Calculated properties

[Stillinger-Weber (force field)] Zn4Cd2S2TeSe3 (space group Cm), uniaxial strain ε = +1% along [001]: energy relative to the unstrained structure = 0.714 meV atom⁻¹, uniaxial stress (tension positive) = 0.924 GPa
[mBEEF] cubic TiSrO3, biaxially strained by +2.4% in the (111) plane, cell otherwise fixed: energy relative to the unstrained structure = 16.62 meV atom⁻¹, average in-plane stress (tensile positive) = 9.445 GPa